We ran r2SCAN on an In atom (neighbours O at 2.14, 2.18, 2.19 and 2.21 Å; H at 1.88 Å; nearest metal In at 3.10 Å; 1.88 Å from the defect) at an O vacancy with one H 3.5 Å away (charge 0; as H on metal; the missing O was bonded to 3 In; the metals nearest to the vacant site are In at 2.0 Å, In at 2.3 Å, In at 2.5 Å, In at 2.8 Å and Zn at 3.4 Å) in amorphous 5:1:6 indium-gallium-zinc oxide (remark: a learned potential made the glass; it may ionize in a larger cell; this form is never the stable one in HSE06) and found that its s-projected atomic spin population (PAW sphere) is 0.005 electrons, its p contribution to the atom's net spin in its projector augmented-wave (PAW) sphere is 0.005 electrons and its d spin density integrated over the atom's PAW sphere is 0.003 electrons.

When an In atom (bonded to 5 O; 2.90 Å from the defect) at an O vacancy (charge +2; the missing O was bonded to 2 In and 2 Zn; nearest metals Zn at 2.0 Å, In at 2.4 Å, Zn at 2.6 Å, In at 2.9 Å and Zn at 3.3 Å) in In-Zn-O in the amorphous phase (In:Zn at. ratio 1:5) is calculated with HSE06 on r2SCAN geometries (remark: such values missed their lab check, which had only other elements; a learned potential made the glass), the nuclear quadrupole interaction constant C_Q(¹¹⁵In) is 218 MHz.